| Formula | Method | Remark | Result |
|---|---|---|---|
| InP(110) [F-43m] on an YCuO2(11-22) [P6_3/mmc] substrate, lattice match 2 | r²SCAN+rVV10 | - | ideal work of separation 1.01 J/m^2; closest atomic contact across the interface 2.14 Å; interfacial dipole 0.787 eV |
| Fm-3m Ag(111) on R-3 CaMgC2O6(21-34) | r²SCAN+rVV10 | this method failed a lab check: work of separation | ideal work of separation 0.505 J/m^2 |
| GeSb2Te4(0001) [R-3m] on a WSe2(0001) [P6_3/mmc] substrate | r²SCAN+rVV10 | - | ideal work of separation 0.270 J/m^2; closest atomic contact across the interface 3.69 Å; interfacial dipole 0.0208 eV |
| Ti5Al2C3(0001) [R-3m] on a La(100) [Fm-3m] substrate | r²SCAN+rVV10 | - | ideal work of separation 2.32 J/m^2; closest atomic contact across the interface 2.66 Å; Φ(film) − Φ(substrate) 1.95 eV |
| MoC(10-10) [P-6m2] on a W(110) [Im-3m] substrate, lattice match 3 | r²SCAN+rVV10 | - | ideal work of separation 6.11 J/m^2; closest atomic contact across the interface 2.00 Å; Φ(film) − Φ(substrate) 0.628 eV |
| Fm-3m TaC(100) on F-43m InAs(110), fit 2 | r²SCAN+rVV10 | this method failed a lab check: work of separation | ideal work of separation 0.816 J/m^2 |
| P21/c Ba3As14(010) on R-3m B(11-20), fit 2 | r²SCAN+rVV10 | - | ideal work of separation 1.98 J/m^2; closest atomic contact across the interface 1.99 Å; interfacial dipole 0.445 eV |
| TiAl(101)/polar orthorhombic hafnia-structured HfO2(110) | r²SCAN+rVV10 | this method failed a lab check: a work of adhesion's change between two substrates | ideal work of separation 1.93 J/m^2; work of adhesion Wad (at most 2γ_metal) 1.93 J/m^2; Young–Dupré contact angle 93.3 ° |